Calculated properties

According to r2SCAN, CaCH2O3Cl in C2/m (+2% biaxial strain in the (001) plane, other dimensions held) has a mean distance to the nearest neighbour of 1.427 Å, a shortest distance from C to its first shell of neighbours of 1.264 Å and a longest distance from C to its first shell of neighbours of 1.264 Å.
According to PBE, a 2D sheet of HfSTe (+1.5% biaxial strain in its plane) has a mean distance to the nearest neighbour of 2.696 Å, a height between the outermost atoms of 3.350 Å, a shortest distance from Hf to its first shell of neighbours of 2.572 Å and a longest distance from Hf to its first shell of neighbours of 2.572 Å.
At the PBEsol level, FeRu in Pm-3m (+2% biaxial strain in the (001) plane, other dimensions held) shows a mean distance to the nearest neighbour of 2.564 Å, a shortest distance from Ru to its first shell of neighbours of 2.564 Å and a longest distance from Ru to its first shell of neighbours of 2.564 Å.
According to PBEsol, triclinic TiSn2SiO8 in P-1 (on the lattice of TiSn2GeO8) has a mean distance to the nearest neighbour of 1.899 Å and a mean distance from the Si site to its 6 nearest neighbours of 1.853 Å.
At the PBE level, tetragonal Mo2Co3Ni3 in P4mm (on the lattice of Fe2Co3Ni3) shows a mean distance to the nearest neighbour of 2.484 Å and a mean distance from the Mo site to its 12 nearest neighbours of 2.507 Å.
At the r2SCAN level, tetragonal lead dioxide (PbO2) in P42/mnm (on the lattice of CrO2) shows a mean distance to the nearest neighbour of 1.868 Å and a mean distance from the Pb site to its 6 nearest neighbours of 1.906 Å.
At the PBE level, a 2D sheet of germanium diselenide (GeSe2) shows a mean distance to the nearest neighbour of 2.409 Å, a height between the outermost atoms of 3.069 Å, a lattice constant a of 3.713 Å and a mean distance from the Se site to its 2 nearest neighbours of 2.409 Å.
At the PBE level, a 2D sheet of zirconium disulfide (ZrS2) shows a mean distance to the nearest neighbour of 2.574 Å, a height between the outermost atoms of 2.900 Å, a lattice constant a of 3.683 Å and a mean distance from the Zr site to its 6 nearest neighbours of 2.574 Å.
According to PBEsol, tetragonal SnSiC2 in P-4m2 (on the lattice of TiSiC2) has a mean distance to the nearest neighbour of 1.914 Å and a mean distance from the Sn site to its 4 nearest neighbours of 2.077 Å.
According to PBE, hexagonal AuNiSn2 in P-6m2 (-3.6% biaxial strain in the (0001) plane, other dimensions held) has a mean distance to the nearest neighbour of 2.602 Å, a shortest distance from Au to its first shell of neighbours of 2.683 Å and a longest distance from Au to its first shell of neighbours of 3.071 Å.
According to PBEsol, trigonal WMoN2 in P3m1 (+2.25% uniaxial strain along [0001], other dimensions held) has a mean distance to the nearest neighbour of 2.017 Å, a shortest distance from N to its first shell of neighbours of 2.003 Å and a longest distance from N to its first shell of neighbours of 2.073 Å.
At the PBEsol level, YSc2Ga2N5 in R3m (on the lattice of YSc2In2N5) shows a mean distance to the nearest neighbour of 2.284 Å and a mean distance from the Ga site to its 6 nearest neighbours of 2.269 Å.